compound & space group & case & method & remark & result & experiment \\
\hline
In4 Ni1 & #229 & - & HSEsol & without LO-TO splitting & highest zone-center phonon 224 cm⁻¹ & - \\
magnesium pyrovanadate & #2 & +1.5% (001) biaxial strain & r2SCAN & - & energy relative to the unstrained cell 2.925 meV/atom; mean in-plane stress, positive in tension 2.484 GPa & - \\
Cr3 N4 V4 W1 & #38 & - & r2SCAN & - & formation energy -0.76 eV per atom & - \\
Au6 In2 Sb1 Sn1 & #25 & - & r2SCAN & - & density of states within about 0.2 eV of the Fermi level 0.376 states/eV per atom & - \\
Ni1 S4 Sc2 & #227 & - & PBEsol & not the ground state & density 3.444 g/cm³; mean distance to the nearest neighbour 2.316 Å; lattice constant a 10.22 Å; mean distance from the Sc site to its 6 nearest neighbours 2.550 Å & - \\
ordered Sn$_{0.25}$Ge$_{0.75}$Se$_{0.75}$Te$_{0.25}$ & #6 & +3.38% [010]/[100] shear strain & GLLB-SC & - & electron effective mass 0.25 electron masses & - \\
Hg3ZnS2Te2 & P3m1 & - & OFR2 & - & volume 28.4 Å³ per atom & - \\
diiron trisulfide & #163 & - & LDA & - & density of states within about 0.4 eV of the Fermi level 1.073 states/eV per atom; largest spin moment on one atom 0.002 μB & - \\
Co1 Ge1 Hf1 Li1 & #216 & - & PBEsol & - & formation energy -0.56 eV per atom & - \\
Li2CdSiSe3Te & Cm & - & HSE06 & - & mean distance from the Li site to its 4 nearest neighbours 2.581 Å & - \\
Al5 Cu2 Ta1 & #139 & - & HSE06 & without LO-TO splitting & highest zone-center phonon 354 cm⁻¹ & - \\
Mo1 Nb1 Se6 W1 & #8 & external pressure of 2 GPa & GFN1-xTB (tight binding) & - & density of states within about 0.2 eV of the Fermi level 0.682 states/eV per atom & - \\
CrCo5 & P4/mmm & - & r2SCAN & doubtful: it includes the strain energy of another functional's geometry & energy relative to the Cmmm structure -65.81 meV/atom & - \\
Al1 Fe1 Mn14 & #38 & - & SevenNet-0 (machine-learned potential) & - & bulk modulus 229 GPa & - \\
Br2 C4 F6 Te1 & #15 & - & r²SCAN+D4 & without LO-TO splitting & highest zone-center phonon 1771 cm⁻¹ & - \\
L12 Cu3Al & Pm-3m & - & rMS-RPBEl & - & calculated band gap 0.00 eV & - \\
Bi2 Se3 Sn3 Te3 & #12 & - & PBEsol & - & volume 30.1 Å³ per atom & - \\
Cu3 Ga1 Te4 & #121 & - & HSE06 & - & density of states within about 0.2 eV of the Fermi level 0.521 states/eV per atom & - \\
Fe1 H6 Yb2 & #225 & - & HSE06 & 4f levels left out & calculated band gap 4.04 eV & - \\
Cu2 In1 Rh1 Sc4 & #166 & - & PET-OMat-S (machine-learned potential) & - & lowest optical phonon at the zone centre (negative if imaginary) 64.24 cm⁻¹ & - \\
Cu2 Ni7 & #162 & - & PBEsol & - & lattice constant a 4.262 Å; lattice constant c 6.041 Å; density 9.398 g/cm³; mean distance to the nearest neighbour 2.445 Å; shortest distance from Ni to its first shell of neighbours 2.436 Å; longest distance from Ni to its first shell of neighbours 2.478 Å & - \\
Pt1 Ru3 & #44 & keeping the Ru$_3$Ni lattice & HSE03 & - & calculated band gap 0.00 eV & - \\
ordered Ga$_{0.4}$Al$_{0.6}$As$_{0.2}$Sb$_{0.8}$ & #8 & uniaxial strain ∥ [010]: -1% & sX-LDA & - & calculated smallest direct gap 0.795 eV & - \\
kyanite (Al$_2$SiO$_5$) & #2 & ε = +3% along [010], all other strain components zero & GW (G0W0 from HSE06) & - & calculated band gap 8.87 eV & unstrained Al2SiO5 (kyanite, P-1): band gap = 9.4 eV (300 K, normal-incidence specular reflectance) \\